DFT results

Compound & Symmetry & Case & Functional & Remark & Result \\
\hline
β-Si3N4 & - & zinc atom occupying a silicon lattice site (Zn_Si), M_tot = 1 μ_B at q = -1, M_tot = 0 μ_B at q = -2 & HSE06 & - & ΔQ in the one-dimensional configuration coordinate diagram (-1/-2) 1.12 amu^½ Å; maximum displacement of any atom between the q = -1 and q = -2 geometries 0.09 Å \\
monoclinic HfO2 & - & nitrogen atom occupying an oxygen lattice site (N_O), O site, CN = 3 (Hf), d_avg = 2.08 Å, M = 0 μB (q = +3), 1 μB (q = +2), metastable at q = +2 & r2SCAN & one charge is never the lowest (negative U) & ΔQ in the one-dimensional configuration coordinate diagram (+3/+2) 5.02 amu^½ Å; maximum displacement of any atom between the q = +3 and q = +2 geometries 0.75 Å \\
4H-SiC & - & interstitial tantalum atom (Ta_i), M_tot = 1 μ_B at q = +4, M_tot = 0 μ_B at q = +3 & HISS & the same atoms are lower as another defect; an unsure charge correction & ΔQ in the one-dimensional configuration coordinate diagram (+4/+3) 2.59 amu^½ Å; maximum displacement of any atom between the q = +4 and q = +3 geometries 0.17 Å \\
diamond cubic Si & Fd-3m & vacancy of Si, net spin 0 μB at charge +2 and 1 μB at charge +1 & HSE06 & may be wrong, to judge by measurements & ΔQ in the one-dimensional configuration coordinate diagram (+2/+1) 1.92 amu^½ Å; maximum displacement of any atom between the q = +2 and q = +1 geometries 0.16 Å \\
quartz (SiO2) & P3221 & mercury atom occupying a silicon lattice site (Hg_Si), spin magnetic moments of 1 and 0 μB in charge states -1 and -2, respectively, metastable in charge state -2 & HSE06 & - & ΔQ in the one-dimensional configuration coordinate diagram (-1/-2) 2.61 amu^½ Å; maximum displacement of any atom between the q = -1 and q = -2 geometries 0.25 Å \\
wurtzite GaN & P63mc & copper atom occupying a gallium lattice site (Cu_Ga), M_tot = 3 μ_B at q = +1, M_tot = 2 μ_B at q = 0 & DD-r2SCAN & - & ΔQ in the one-dimensional configuration coordinate diagram (+1/0) 1.18 amu^½ Å; maximum displacement of any atom between the q = +1 and q = 0 geometries 0.07 Å \\